Computed values

Within PBEsol, tetragonal Al2CS [P-4m2, no. 115] is found to have a minimum optical phonon frequency ω_min at the Γ point (imaginary modes negative) of 219.5 1/cm.
trigonal IrTeF [P3m1, no. 156] was studied in LDA (remark: doubtful: it relaxed to a cell whose proportions differ from the given one's by over 8%), where its minimum optical phonon frequency ω_min at the Γ point (imaginary modes negative) equals 171.9 1/cm.
Within PET-OMat-S (machine-learned potential), orthorhombic intermetallic Ti2Ag3 [Cmcm, no. 63] is found to have a minimum optical phonon frequency ω_min at the Γ point (imaginary modes negative) of 79.40 1/cm.
Within PBEsol, SiO2 [P21/c] (-1.5% biaxial strain in the (100) plane) is found to have a minimum optical phonon frequency ω_min at the Γ point (imaginary modes negative) of 17.23 1/cm, an ε∞ (isotropic average) of 2.160 and a static refractive index n(0) averaged over directions of 1.470. Experiment gives unstrained SiO2 (amorphous) an electronic permittivity of 2.25 and a refractive index of 1.46 (glass).
Within PET-OMat-S (machine-learned potential), rhombohedral Ge7S5Se2 [R-3m, no. 166] is found to have a minimum optical phonon frequency ω_min at the Γ point (imaginary modes negative) of -122.5 1/cm.
cubic intermetallic CdIrNiGa [F-43m, no. 216] was studied in LDA, where its minimum optical phonon frequency ω_min at the Γ point (imaginary modes negative) equals 129.3 1/cm.
Within MACE-MPA-0 (machine-learned potential), tetragonal intermetallic Co3Pt4Cu [P4/mmm, no. 123] is found to have a minimum optical phonon frequency ω_min at the Γ point (imaginary modes negative) of 52.60 1/cm.
tetragonal AgAu5P (silver gold phosphide) [P4/mmm, no. 123] was studied in PET-OMat-S (machine-learned potential), where its minimum optical phonon frequency ω_min at the Γ point (imaginary modes negative) equals 47.53 1/cm.
Within PET-MAD-S 1.6 (machine-learned potential), cubic intermetallic ScCd2Zn [Fm-3m, no. 225] is found to have a minimum optical phonon frequency ω_min at the Γ point (imaginary modes negative) of 114.1 1/cm.
tetragonal Rh2YB2C [I4/mmm, no. 139] (at 20 GPa) was studied in r2SCAN, where its minimum optical phonon frequency ω_min at the Γ point (imaginary modes negative) equals 121.2 1/cm.
tetragonal intermetallic Zr3In2Ga [P4/mmm, no. 123] was studied in PET-OMat-S (machine-learned potential), where its minimum optical phonon frequency ω_min at the Γ point (imaginary modes negative) equals 70.15 1/cm.
Within PBEsol, monoclinic In2GaAl5N8 (indium gallium aluminum nitride) [Cm, no. 8] is found to have a minimum optical phonon frequency ω_min at the Γ point (imaginary modes negative) of 89.48 1/cm, an ε∞ (isotropic average) of 5.463 and a static refractive index n(0) averaged over directions of 2.337.
monoclinic Sn6S2SeTe3 [C2/m, no. 12] was studied in PET-MAD-S 1.6 (machine-learned potential), where its minimum optical phonon frequency ω_min at the Γ point (imaginary modes negative) equals -77.91 1/cm.
Within PBEsol+D3, cubic Rb2MgHgF6 (rubidium magnesium mercury fluoride) [Fm-3m, no. 225] is found to have a minimum optical phonon frequency ω_min at the Γ point (imaginary modes negative) of 52.36 1/cm.
Within r2SCAN+rVV10, tetragonal CuCoSe2 (copper cobalt selenide) [P-4m2, no. 115] (remark: not the ground state; doubtful) is found to have a minimum optical phonon frequency ω_min at the Γ point (imaginary modes negative) of 109.2 1/cm.
orthorhombic Ba3SiAlSn2 [Imm2, no. 44] was studied in PET-MAD-S 1.6 (machine-learned potential), where its minimum optical phonon frequency ω_min at the Γ point (imaginary modes negative) equals 48.15 1/cm.